- gaseous Ta(SiH3)Cl4, name: tetrachloro(silyl)tantalum: ωB97M-V without VV10//ωB97X-D3(BJ) μ 0.39 D
- gaseous SnMe(NMe2), name: (dimethylamido)(methyl)tin: ωB97M-V without VV10//ωB97X-D3(BJ) μ 0.50 D
- gaseous SbMe2(NH2): PBE0-D3(BJ) electric dipole moment 1.22 D, E_HOMO -6.66 eV, calculated H-L gap 6.29 eV, zero-point correction 256.2 kJ/mol, standard molar entropy S°_m(298 K) 366 J/(mol K), strongest infrared absorption peak, harmonic wavenumber 522 cm⁻¹
- gaseous Hf(NMe2)3(iPr-amd), iPr-amd: N,N'-diisopropylacetamidinato: PBE0-D3(BJ) electric dipole moment 3.07 D, E_HOMO -5.35 eV, calculated H-L gap 4.98 eV, zero-point correction 1281.9 kJ/mol, standard molar entropy S°_m(298 K) 775 J/(mol K), strongest infrared absorption peak, harmonic wavenumber 1592 cm⁻¹
- neutral Xe atom interacting with a neutral Re atom in vacuum, lowest electronic state found, positive when Re carries the partial positive charge: scalar-relativistic r²SCAN dipole at 2.6 Å internuclear separation -3.17 D, dipole at 2.8 Å internuclear separation -2.75 D, dipole at 3 Å internuclear separation -2.27 D, dipole at 3.25 Å internuclear separation -1.68 D, dipole at 3.5 Å internuclear separation -1.18 D, dipole at 3.75 Å internuclear separation -0.77 D
- gaseous NbH4, name: niobium tetrahydride: ωB97M-V without VV10//ωB97X-D3(BJ) μ 0.00 D
- an isolated pair of neutral Nb and Au atoms, lowest electronic state found, positive if the Au end is positive: scalar-relativistic r²SCAN dipole at 1.4 Å internuclear separation -1.14 D, dipole at 1.5 Å internuclear separation -1.54 D, dipole at 1.6 Å internuclear separation -1.53 D, dipole at 1.8 Å internuclear separation -0.99 D, dipole at 2 Å internuclear separation -1.01 D, dipole at 2.2 Å internuclear separation -1.43 D
- gaseous Rh(C2H5)CpI(CO): ωB97X-D3(BJ) dipole moment μ 5.28 D
- gaseous [WH5]2: PBE0-D3(BJ) electric dipole moment 0.61 D, E_HOMO -7.54 eV, calculated H-L gap 4.62 eV, zero-point correction 201.3 kJ/mol, standard molar entropy S°_m(298 K) 336 J/(mol K), strongest infrared absorption peak, harmonic wavenumber 2028 cm⁻¹
- gaseous C10H24Cl2GeN6 (SMILES CN(C)C(=[N][Ge]([Cl])([Cl])[N]=C(N(C)C)N(C)C)N(C)C), from the crystal with space group P21/c, 4 formula units per primitive cell: rev-vdW-DF2 dipole moment μ 3.90 D, mean Ge–Cl bond distance 2.217 Å, mean Ge–N bond distance 1.805 Å
- gaseous Fe(tfac)3, tfac: trifluoroacetylacetonato: PBE0-D3(BJ) (remark: a ground state's spin is unsure) electric dipole moment 3.58 D, E_HOMO -7.36 eV, calculated H-L gap 3.87 eV, zero-point correction 712.4 kJ/mol, standard molar entropy S°_m(298 K) 870 J/(mol K), strongest infrared absorption peak, harmonic wavenumber 1673 cm⁻¹
- gaseous RhMe(CO), name: carbonyl(methyl)rhodium: ωB97M-V without VV10//ωB97X-D3(BJ) μ 2.87 D